Simulation summary

Task: estimate the DFT (PBEsol) result for monoclinic CsRbLi₄I₆ (C2/m, No. 12) (remark: doubtful: it includes the strain energy of another functional's geometry).
Answer: ΔE_mix vs. Immm CsLi₂I₃ and Immm RbLi₂I₃ 1.150 meV per atom